With r2SCAN meta-GGA, we obtain for the (10-10) face of Sc6AgTe2 (scandium silver telluride) in P-62m (13.5 Å slab) a WF of 3.5 eV.
With HSE06 hybrid DFT, we obtain for the (100) face of La-Pd-Al compound LaPd5Al2 in I4/mmm (4.2 Å slab) a WF of 3.8 eV.
With HSE06 hybrid DFT, we obtain for the (11-20) face of Mo2CoNi2Si4 (molybdenum cobalt nickel silicide) in P-3m1 (5.6 Å slab) a WF of 4.3 eV.
Calculations on La2ScTe2S2 (100) in I4/mmm (4.8 Å slab) with HSE06 hybrid DFT yield a WF of 3.2 eV.